We ran r2SCAN meta-GGA on SrIrZnO$_5$ (C2/c) and found that its lattice constant a is 6.664 Å, its lattice constant b is 9.378 Å and its lattice constant c is 7.287 Å.
When Mn$_3$Co (Fm$\bar{3}$m) is calculated with r2SCAN meta-GGA, the lattice constant a is 5.985 Å, the density is 6.932 g/cm³, the mean distance to the nearest neighbour is 2.592 Å and the shortest distance between two atoms is 2.592 Å.
Experiment gives PtTe2 (P-3m1) a = 4.01, c = 5.201 Å (CdI2 type) and a density of 10.16 g/cm³ (moncheite). We ran DFT (PBEsol) on 1T-PtTe$_2$ and found that its lattice constant a is 4.046 Å, its lattice constant c is 5.133 Å, its density is 10.28 g/cm³, its mean distance to the nearest neighbour is 2.695 Å and its mean distance from Pt to its 6 nearest neighbours is 2.695 Å.
When TiSnS$_3$Se (Imm2) is calculated with r2SCAN meta-GGA, the lattice constant a is 7.038 Å, the lattice constant b is 7.519 Å and the lattice constant c is 10.41 Å.